Simulation summary

crystal & case & functional & remark & result \\
\hline
Ruddlesden-Popper phase Ba₃Zr₂O₇ & (001) film, 0% epitaxial strain, I4/mmm phase, ideal RP cell axes, a ≤ b & PBEsol on r2SCAN+rVV10 geometries & not checked against measurements; functionals give different space groups & average BEC of Ba along a 2.61 e; average Born effective charge of Ba along the b axis 2.61 e; Born effective charge along c averaged over all Ba ions 2.92 e; average BEC of Zr along a 5.98 e; average Born effective charge of Zr along the b axis 5.98 e; Born effective charge along c averaged over all Zr ions 5.53 e \\
perovskite-phase BaTiO₃ with Zr occupying 6 of the Ti sites in 8 formula units & single SQS, zero stress, space group P4mm, pseudocubic axes a ≤ b ≤ c & PBEsol on r2SCAN+rVV10 geometries & not checked against measurements; its symmetry isn't settled & average BEC of Ba along a 2.74 e; average Born effective charge of Ba along the b axis 2.74 e; Born effective charge along c averaged over all Ba ions 2.78 e; average BEC of Zr along a 6.31 e; average Born effective charge of Zr along the b axis 6.31 e; Born effective charge along c averaged over all Zr ions 6.11 e \\
Ruddlesden-Popper phase Ba₃Hf₂O₇ & (001) film, 0% epitaxial strain, I4/mmm phase, ideal RP cell axes, a ≤ b & PBEsol on r2SCAN+rVV10 geometries & not checked against measurements & average BEC of Ba along a 2.64 e; average Born effective charge of Ba along the b axis 2.64 e; Born effective charge along c averaged over all Ba ions 2.90 e; average BEC of Hf along a 5.76 e; average Born effective charge of Hf along the b axis 5.76 e; Born effective charge along c averaged over all Hf ions 5.38 e \\
perovskite modification of BaTiO₃ & (110)-oriented film under -2% biaxial strain, Amm2 phase, pseudocubic axes with a ≤ b & PBEsol on r2SCAN+rVV10 geometries & not checked against measurements & average BEC of Ba along a 2.82 e; average Born effective charge of Ba along the b axis 2.82 e; Born effective charge along c averaged over all Ba ions 2.77 e; average BEC of Ti along a 6.20 e; average Born effective charge of Ti along the b axis 6.20 e; Born effective charge along c averaged over all Ti ions 7.01 e \\
perovskite SrTiO3 with 3 Ba for Sr in 4 formula units & lowest arrangement found, (001) film clamped to the lattice of SrMoO3, space group Pm, pseudocubic axes a ≤ b & PBEsol on r2SCAN+rVV10 geometries & not checked against measurements; for one orientation of the dopants & average BEC of Ba along a 2.77 e; average Born effective charge of Ba along the b axis 2.77 e; Born effective charge along c averaged over all Ba ions 2.80 e; average BEC of Sr along a 2.59 e; average Born effective charge of Sr along the b axis 2.59 e; Born effective charge along c averaged over all Sr ions 2.63 e \\
perovskite-phase SrTiO₃ with Ba occupying 3 of the Sr sites in 4 formula units & lowest arrangement found, (111) film clamped to the lattice of SrRuO3, space group Pm, pseudocubic axes a ≤ b ≤ c & PBEsol on r2SCAN+rVV10 geometries & not checked against measurements; for one orientation of the dopants & average BEC of Ba along a 2.78 e; average Born effective charge of Ba along the b axis 2.79 e; Born effective charge along c averaged over all Ba ions 2.79 e; average BEC of Sr along a 2.61 e; average Born effective charge of Sr along the b axis 2.60 e; Born effective charge along c averaged over all Sr ions 2.60 e \\
perovskite BaTiO3 with 1 Y for Ti and 1 F for O in 8 formula units & lowest arrangement found, stress-free, space group P1, pseudocubic axes a ≤ b ≤ c & PBEsol on r2SCAN+rVV10 geometries & not checked against measurements & average BEC of Ba along a 2.78 e; average Born effective charge of Ba along the b axis 2.75 e; Born effective charge along c averaged over all Ba ions 2.83 e; average BEC of Ti along a 5.77 e; average Born effective charge of Ti along the b axis 5.63 e; Born effective charge along c averaged over all Ti ions 5.40 e \\
BaTiO₃ (perovskite, 8 f.u.) with 1 Al-for-Ti and 1 Ta-for-Ti substitutions & lowest-energy configuration found, zero stress, space group Cm, pseudocubic axes with a ≤ b ≤ c & PBEsol on r2SCAN+rVV10 geometries & not checked against measurements & average BEC of Ba along a 2.79 e; average Born effective charge of Ba along the b axis 2.79 e; Born effective charge along c averaged over all Ba ions 2.82 e; average BEC of Ti along a 6.23 e; average Born effective charge of Ti along the b axis 6.23 e; Born effective charge along c averaged over all Ti ions 6.24 e \\
BaTiO₃-based perovskite alloy with 1 Al on the Ti sublattice and 1 F on the O sublattice per 8 formula units & lowest-energy configuration found, zero stress, space group Cm, pseudocubic axes with a ≤ b ≤ c & PBEsol on r2SCAN+rVV10 geometries & not checked against measurements & average BEC of Ba along a 2.74 e; average Born effective charge of Ba along the b axis 2.74 e; Born effective charge along c averaged over all Ba ions 2.90 e; average BEC of Ti along a 6.52 e; average Born effective charge of Ti along the b axis 6.52 e; Born effective charge along c averaged over all Ti ions 5.45 e \\
perovskite-phase BaTiO₃ with Sn occupying 5 of the Ti sites in 8 formula units & one quasi-random cell, stress-free, space group Amm2, pseudocubic axes a ≤ b ≤ c & PBEsol on r2SCAN+rVV10 geometries & not checked against measurements & average BEC of Ba along a 2.77 e; average Born effective charge of Ba along the b axis 2.79 e; Born effective charge along c averaged over all Ba ions 2.79 e; average BEC of Ti along a 5.78 e; average Born effective charge of Ti along the b axis 5.61 e; Born effective charge along c averaged over all Ti ions 5.61 e \\
perovskite BaZrO3 & (111) film at 0% biaxial strain, space group C2/m, pseudocubic axes a ≤ b ≤ c & PBEsol on r2SCAN+rVV10 geometries & not checked against measurements; its symmetry isn't settled & average BEC of Ba along a 2.74 e; average Born effective charge of Ba along the b axis 2.74 e; Born effective charge along c averaged over all Ba ions 2.76 e; average BEC of Zr along a 6.10 e; average Born effective charge of Zr along the b axis 6.10 e; Born effective charge along c averaged over all Zr ions 6.11 e \\
perovskite-phase SrTiO₃ with Ba occupying 3 of the Sr sites in 4 formula units & lowest arrangement found, (001) film at +2% biaxial strain, space group Pmm2, pseudocubic axes a ≤ b & PBEsol on r2SCAN+rVV10 geometries & not checked against measurements; for one orientation of the dopants & average BEC of Ba along a 2.82 e; average Born effective charge of Ba along the b axis 2.82 e; Born effective charge along c averaged over all Ba ions 2.72 e; average BEC of Sr along a 2.64 e; average Born effective charge of Sr along the b axis 2.64 e; Born effective charge along c averaged over all Sr ions 2.57 e \\
BaTiO₃ perovskite (2 Nb_Ti + 1 Ba vacancy per 8 f.u.) & lowest-energy configuration found, zero stress, space group Cm, pseudocubic axes with a ≤ b ≤ c & PBEsol on r2SCAN+rVV10 geometries & not checked against measurements & average BEC of Ba along a 2.76 e; average Born effective charge of Ba along the b axis 2.76 e; Born effective charge along c averaged over all Ba ions 2.78 e; average BEC of Nb along a 7.63 e; average Born effective charge of Nb along the b axis 7.63 e; Born effective charge along c averaged over all Nb ions 7.90 e \\
perovskite BaTiO₃ containing 1 Ba vacancy and 2 interstitial H per 8 formula units & most stable configuration found, fully relaxed, P1 symmetry, pseudocubic a ≤ b ≤ c & PBEsol on r2SCAN+rVV10 geometries & not checked against measurements & average BEC of Ba along a 2.71 e; average Born effective charge of Ba along the b axis 2.80 e; Born effective charge along c averaged over all Ba ions 2.81 e; average BEC of Ti along a 6.52 e; average Born effective charge of Ti along the b axis 5.73 e; Born effective charge along c averaged over all Ti ions 5.63 e \\
perovskite SrTiO3 with 1 Ba for Sr in 4 formula units & (110) film clamped to the lattice of SrRuO3, space group Pm, pseudocubic axes a ≤ b & PBEsol on r2SCAN+rVV10 geometries & not checked against measurements; functionals give different space groups; for one orientation of the dopants & average BEC of Ba along a 2.76 e; average Born effective charge of Ba along the b axis 2.76 e; Born effective charge along c averaged over all Ba ions 2.73 e; average BEC of Sr along a 2.57 e; average Born effective charge of Sr along the b axis 2.57 e; Born effective charge along c averaged over all Sr ions 2.56 e \\
perovskite modification of BaSnO₃ & (111)-oriented film under -2% biaxial strain, space group R3̄m, pseudocubic setting with a ≤ b ≤ c & PBEsol on r2SCAN+rVV10 geometries & not checked against measurements & average BEC of Ba along a 2.79 e; average Born effective charge of Ba along the b axis 2.79 e; Born effective charge along c averaged over all Ba ions 2.79 e; average BEC of Sn along a 4.41 e; average Born effective charge of Sn along the b axis 4.41 e; Born effective charge along c averaged over all Sn ions 4.41 e \\
perovskite-phase SrHfO₃ with Ba occupying 6 of the Sr sites in 8 formula units & single SQS, zero stress, space group P2/m, pseudocubic axes a ≤ b ≤ c & PBEsol on r2SCAN+rVV10 geometries & not checked against measurements; its symmetry isn't settled & average BEC of Ba along a 2.71 e; average Born effective charge of Ba along the b axis 2.72 e; Born effective charge along c averaged over all Ba ions 2.78 e; average BEC of Sr along a 2.60 e; average Born effective charge of Sr along the b axis 2.55 e; Born effective charge along c averaged over all Sr ions 2.69 e \\
perovskite SrTiO3 with 1 Ba for Sr in 4 formula units & (001) film at 0% biaxial strain, space group Pm, pseudocubic axes a ≤ b & PBEsol on r2SCAN+rVV10 geometries & not checked against measurements; for one orientation of the dopants & average BEC of Ba along a 2.76 e; average Born effective charge of Ba along the b axis 2.76 e; Born effective charge along c averaged over all Ba ions 2.74 e; average BEC of Sr along a 2.57 e; average Born effective charge of Sr along the b axis 2.57 e; Born effective charge along c averaged over all Sr ions 2.57 e \\